A surface Si atom (bonded to F and 3 Si, and to O of the adsorbate; 1.4 Å below the adsorbate-free surface's top heavy atom) beside intact adsorbed AlMe2(OiPr) on Si(100)-(2×1), with one F on each dimer atom (coverage 0.85 per nm²) was studied in PBEsol ΔSCF on r²SCAN+rVV10 geometries (remark: its lab check passed, but had no case like this; at best metastable, as a reacted form is lower), where its Si 2p3/2 binding energy (referenced to the vacuum level of the adsorbate-free surface, calibrated to one measured line) equals 107.09 eV and its Si 2p3/2 BE shift from the substrate signal equals 1.45 eV.